Calculations on Heusler Co₂FeGe (space group Fm3̄m) ([110] axis strained uniaxially by +1.2%) with DFT (LDA) yield a density of states within about 0.2 eV of the Fermi level of 1.408 states/eV per atom, a mean Fermi velocity of 1.912 10⁵ m/s, a spin polarisation near the Fermi level of -69.04 %, a largest spin moment on one atom of 2.542 μB, an energy relative to the unstrained cell of 0.023 meV/atom and a uniaxial stress, positive in tension of 0.855 GPa.

With DFT-HSE06, we obtain for Au₅Y (space group P6̄2m) a volume of 19.1 Å³/atom.

With CAM-B3LYP, we obtain for BiMgRb (space group P4/nmm) a calculated band gap of 3.23 eV.

Calculations on Ti2FeB6 (space group R-3m) with r2SCAN+SOC yield a density of states within about 0.2 eV of the Fermi level of 0.317 states/eV per atom, a largest spin moment on one atom of 3.121 μB and a largest orbital moment on one atom, in size of 0.043 μB.

Calculations on Y₃CdC (space group Pm3̄m) with MACE-MPA-0 (machine-learned potential) yield a bulk modulus of 72 GPa.

With DFT-PBEsol, we obtain for GaSc₃O (space group Pm3̄m) a phonon-limited resistivity at 300 K of 26.1 μΩ cm.

With DFT-HSE06, we obtain for CuPt-ordered Ga₀.₅Al₀.₅As (under 0.5 GPa) a calculated band gap of 1.79 eV.

With rev-vdW-DF2, we obtain for NbAgCs₂Se₄ (space group Fddd) an energy of formation of -0.96 eV/atom.

With DFT (LDA), we obtain for SrBa₂SO₆ (space group Fm3̄m) a mean electron mass of 0.52 m_e.

With rVV10, we obtain for NbBiPb₂O₆ (space group R3) (cell parameters taken from Sn₂BiNbO₆) (remark: without LO-TO splitting) a top optical phonon of 673 cm-1.

With r2SCAN+D3(BJ), we obtain for orthorhombic CuGeO3 (space group Pmma) (+0.5% biaxial strain in the (001) plane) (remark: not the ground state) a net moment of 0.20 μB/atom.

With DFT-PBEsol, we obtain for Ni₂LaGe (space group R3̄m) a resistivity times mean free path, ρλ (in the basal plane) of 8.759 10⁻¹⁶ Ω m², a resistivity times mean free path, ρλ (along c) of 25.33 10⁻¹⁶ Ω m², a Poisson's ratio (Hill average) of 0.365, a longitudinal speed of sound in a polycrystal of 4.276 km/s, a transverse speed of sound in a polycrystal of 1.969 km/s and an elastic Debye temperature of 254.3 K.

With DFT-PBEsol, we obtain for W3Ir (space group Pm-3n) a lowest optical phonon at the zone centre (negative if imaginary) of 88.26 cm⁻¹.

Calculations on In₈N₅P₃ (space group P3m1) with DFT-PBEsol yield an elastic constant C44 of 32.34 GPa, a Poisson's ratio (Hill average) of 0.327, a Vickers hardness (empirical estimate) of 5.641 GPa, a longitudinal speed of sound in a polycrystal of 4.929 km/s, a transverse speed of sound in a polycrystal of 2.497 km/s and an elastic Debye temperature of 313.8 K.

Calculations on GdNaSe₂ (space group R3̄m) with DFT-r2SCAN yield a net moment of 1.75 μB/atom.

With DFT-r2SCAN, we obtain for Au₂Ag₃Ca (space group Imm2) a volume of 19.8 Å³/atom.